Formula & Symmetry & Case & Theory & Remark & Result \\
\hline
Ca$_{5}$V$_{3}$O$_{12}$ & P-1 & - & PBE+U & - & unit-cell edge length a 5.449 Å; cell length b 5.625 Å; lattice parameter c 7.751 Å \\
Pd3Li & Pm-3m & on the lattice of Pd3Sn & PET-OMAD-S (machine-learned potential) & without LO-TO splitting & maximum zone-center phonon frequency (no LO-TO splitting) 289 cm⁻¹ \\
Ga$_{5}$AsSb$_{4}$ & R3m & -1% biaxial strain parallel to (10-10) & DFT (PBEsol) & - & lattice parameter c 51.64 Å; theoretical density 5.597 g/cc; mean NN distance 2.572 Å; shortest bond length from As to its first coordination sphere 2.443 Å; distance from As to its farthest first-shell neighbor 2.564 Å; strain perpendicular to the (10-10) plane 0.686 % \\
MgB2ZrO6 & R-3 & - & DFT (PBEsol) & - & directional harmonic mean hole mass ⟨1/m$_{h}$*⟩⁻¹ 2.181 m₀ \\